## orthorhombic LaAl3C3 (space group Pnma, No. 62), (001) facet
r2SCAN results
E_surf: 1.27 J/m^2

## tetragonal SrCu2Al2 (space group I4/mmm, No. 139), (213) facet
r2SCAN results
E_surf: 1.12 J/m^2

## Rb3VSe4 (space group Pnma), (100) surface
r²SCAN+rVV10 results
E_surf: 0.35 J/m^2

## triclinic (C16H17ONTe)(C16H17O2N) (space group P1, No. 1), (110) facet
r²SCAN+D4 results
E_surf: 0.09 J/m^2

## TaNb2O6 (space group P42/mnm), (110) surface
r2SCAN results
E_surf: 1.16 J/m^2

## tetragonal Cu2CdGe5S12 (space group I-4, No. 82), (103) facet
r2SCAN results
remark: may be polar
E_surf: 0.49 J/m^2

## Ca2BeN2 (space group Ibam), (110) surface
r2SCAN results
E_surf: 1.01 J/m^2

## cubic Na7Li (space group Fm-3m, No. 225), (100) facet
r2SCAN results
E_surf: 0.24 J/m^2

## gamma′-V2O5 (space group Pnma), (001) surface
r2SCAN results
E_surf: 0.33 J/m^2

## tetragonal NaCo8Al6Bi2 (space group P4/mmm, No. 123), (001) facet
r2SCAN results
E_surf: 0.21 J/m^2

## triclinic Ga4Sn3Ta3S20 (space group P1, No. 1), (011) facet
r2SCAN results
remark: perhaps lowered by a distortion
E_surf: 0.10 J/m^2

## cubic IrGe2 (space group Fm-3m, No. 225), (111) facet
r2SCAN results
E_surf: 0.84 J/m^2